Formula  Space group  Functional  Longitudinal speed of sound in a polycrystal [km/s]  Transverse speed of sound in a polycrystal [km/s]  Elastic Debye temperature [K]
InGa$_{2}$Ca$_{2}$  No. 71  DFT (PBEsol)  4.224  2.434  278.1
GaTi$_{3}$B  No. 221  hybrid DFT (HSE06)  7.740  4.794  638.1